Calculated properties

Calculations on the clean TiC(100) surface with an adsorbed W_6 cluster (lowest-lying isomer found, unreacted with the support) with PBEsol (remark: the same calculation in r2SCAN+rVV10 missed its lab check; rests on an intact structure that is metastable against reacting with the surface) yield an energy required to break up into separate 3- and 3-atom clusters on the surface of 3.84 eV.
With PBEsol, we obtain for the Cu_6 cluster on a 1T-PtSe2 monolayer (lowest-lying isomer found, unreacted with the support) (remark: the same calculation in r2SCAN+rVV10 missed its lab check; rests on an intact structure that is metastable against reacting with the surface) an energy required to break up into separate 3- and 3-atom clusters on the surface of 2.23 eV.
With RPBE, we obtain for Ir6 cluster on Cu(100) (lowest-lying isomer found, unreacted with the support) (remark: the same calculation in r2SCAN+rVV10 missed its lab check; a larger cell may hold a lower, longer shape; rests on an intact structure that is metastable against reacting with the surface) an energy required to break up into separate 3- and 3-atom clusters on the surface of 2.05 eV.
With r2SCAN+rVV10, we obtain for the clean TaC(100) surface with an adsorbed Ta_6 cluster (lowest-lying isomer found, unreacted with the support) (remark: this method missed its lab check; a larger cell may hold a lower, longer shape; rests on an intact structure that is metastable against reacting with the surface; the program warned about an electronic state) an energy required to break up into separate 3- and 3-atom clusters on the surface of 4.08 eV.
Calculations on a 6-atom Pd cluster on bare tetragonal W2N(001), of the β-Mo2N type (lowest form found, unreacted with the surface) with RPBE (remark: the same calculation in r2SCAN+rVV10 missed its lab check; rests on an intact structure that is metastable against reacting with the surface; the surface is metastable, as it has a lower form; the flat form isn't level) yield an energy required to break up into separate 3- and 3-atom clusters on the surface of 0.44 eV.
With rev-vdW-DF2, we obtain for a 6-atom Ru cluster adsorbed on Si(111) whose top Si atoms each carry one CH3 (lowest-lying isomer found, unreacted with the support) (remark: the same calculation in r2SCAN+rVV10 missed its lab check; rests on an intact structure that is metastable against reacting with the surface) an energy required to break up into separate 3- and 3-atom clusters on the surface of 6.88 eV.